bare Mo(110), surface Mo atom (bonded to 10 Mo, and to I of the adsorbate; level with the adsorbate-free surface's top heavy atom; one of 3 alike) beside reacted EtI (split into C2H5 (on Mo) and I (on Mo)), coverage 0.89 per nm² by PBEsol ΔSCF on r2SCAN+rVV10 geometries (remark: its lab check passed, but had no case like this; other products may be lower) -> Mo 3d5/2 binding energy (referenced to the Fermi level, calibrated to one measured line) 227.67 eV, molybdenum 3d5/2 core-electron binding energy shift (ΔCEBE) from the same level in the substrate -0.23 eV
silanol-terminated SiO₂ (α-cristobalite, (101) face) with 4.9 single ≡Si–OH sites per nm², Mo atom (in Cl2HMoOS; bonded to O, 2 Cl and S, and to O of the surface) of the adsorbed product of the step O-MoOCl3* + H2S → O-MoOCl2(SH)* + HCl (earlier: MoOCl4 binds at O-H and loses Cl as HCl), 0.61 nm⁻² coverage by r2SCAN ΔSCF on r2SCAN+rVV10 geometries (remark: its lab check passed, but had no case like this; its calibration, in a metal, may not carry over; the product may have lower forms; less sure, as electrons probably drifted into a level that the hole pulls down; functionals disagree widely; less sure for a transition metal in a compound) -> Mo 3d5/2 core ionization energy (relative to the vacuum level of the surface with no adsorbate, calibrated using one experimental peak) 238.97 eV